Calculated properties

* NiAl5 (P2/m), neutral Ni-on-Al antisite (next to 10 Al and 2 Ni), 36-atom cell, Al-rich: WC (remark: doubtful: it includes the strain energy of another functional's geometry) defect formation enthalpy ΔH_f -0.12 eV